At the r²SCAN+rVV10 level, the reaction WF6 → WF5* + F* (opening one of the surface's Si-O bonds) on methylated amorphous SiO2 with 2.8 Si-CH3/nm² and 1.4 OH/nm² (model of SiOCH) (1.45 nm² cell) (remark: one patch of a glass that a learned potential made; the slab may have a lower form) shows a W-O distance at the transition state (a bond that the reaction forms) of 1.87 Å, a F-Si distance at the transition state (a bond that the reaction forms) of 1.61 Å, a W-F distance at the transition state (a bond that the reaction breaks) of 2.57 Å, a O-Si distance at the transition state (a bond that the reaction breaks) of 2.50 Å and a lower bound on the transition state's imaginary frequency of 43 cm-1.